When Ba<sub>2</sub>Ag<sub>5</sub>Ga<sub>3</sub> (P-4m2) is calculated with DFT-r2SCAN, the shortest Ag–Ga distance is 2.66 Å, the shortest Ga–Ga distance is 2.68 Å, the shortest Ag–Ag distance is 2.80 Å and the shortest Ba–Ag distance is 3.46 Å.
When Pu<sub>6</sub>VO<sub>12</sub> (P-1) is calculated with r2SCAN+U, the shortest V–O distance is 2.04 Å and the shortest Pu–O distance is 2.22 Å.
We ran DFT-r2SCAN on Pd<sub>8</sub>SbAs<sub>2</sub> (C2/m) and found that its shortest Pd–As distance is 2.43 Å and its shortest Pd–Sb distance is 2.65 Å.
When YAgSi (Pnma) is calculated with DFT-r2SCAN, the shortest Ag–Si distance is 2.64 Å and the shortest Y–Si distance is 2.95 Å.